Simulation summary

WTiHfN3 (space group I4mm); WC (remark: doubtful); density of states within about 0.2 eV of the Fermi energy: 0.318 states/eV per atom
CdNi6Ti (space group P4/mmm); PBEsol; formation energy: -0.2 eV/atom
NiMo (space group Pmma), under +6.75% shear between [001] and [100]; optB88-vdW; density of states within about 0.2 eV of the Fermi energy: 0.946 states/eV per atom; avg. Fermi velocity v_F: 3.139 10⁵ m/s; E_strain: 17.64 meV atom⁻¹; stress in shear: 6.123 GPa
Tl2LiAgThO4 (space group Cm); HSE06; cell volume per atom: 21 Å³/atom
AgCu2Ru3 (space group P3m1); PBEsol+DMFT; long-time d-shell moment in the paramagnet (maximum over sites): 0.388 Bohr magnetons; instantaneous d-shell moment (maximum over sites): 1.603 Bohr magnetons; ratio of the quasiparticle effective mass to the band mass: 1.293
V4Se3S5 (space group Cm); vdW-DF2; density of states within about 0.4 eV of the Fermi energy: 0.662 states/eV per atom; spin polarisation in the vicinity of the Fermi level: 37.68 %; maximum site-projected spin moment: 0.998 Bohr magnetons
AlGa2As2P (space group Cm); GW (G0W0 from r2SCAN); theoretical E_gap: 2.0 eV
H2AlBr5 (space group P1); HSE06+D3(BJ); cell volume per atom: 27 Å³/atom